Crystal, Case, Method, Remark, Result
"clean Si(001)-2×1, strained by −1.5% in its plane", "reaction Ge (second layer) + Si (top layer) → Ge (top layer) + Si (second layer) (direct exchange between the top two layers; the two bonded atoms swap places directly, with no adatom or vacancy to help), 2.29 nm² cell", r2SCAN+rVV10, not checked against measurements; a bare dimer is flat rather than buckled in some state, E_act 1.55 eV; reverse activation energy 1.76 eV
otherwise Cl-covered Si(001) with a (2×1) reconstruction, "reaction GeH4(g) → GeH3* + H* (dissociative adsorption) at the two atoms of one dimer (bare Si and bare Si), cell cross-section 2.36 nm² parallel to the surface", HSE06-D3(BJ)//r2SCAN+rVV10 with a ωB97M-V cluster correction, r2SCAN+rVV10 missed its lab check on barriers, activation barrier from the adsorbed state 0.39 eV; E_TS relative to separated reactants -0.27 eV; reverse activation energy 2.34 eV